Calculated properties

Within DD-PBE0 on HSE06 geometries, a C_O-V_O pair in monoclinic ZrO2 in P21/c, no. 14 (charge -1, spin 1/2, on the O site with 4 Zr at a mean 2.21 Å and the O site with 3 Zr at a mean 2.09 Å, about C1 symmetry, nucleus: Zr with 7 O at 2.06 to 2.28 Å, 3.39 Å from the atom with the most spin) (remark: hardly checked against measurements for such a metal; the orbital term is left out, and may be large; the isotropic part lacks core polarization) is found to have an axial hyperfine parameter b of ⁹¹Zr (defined by A∥ = a + 2b) of -0.46 MHz.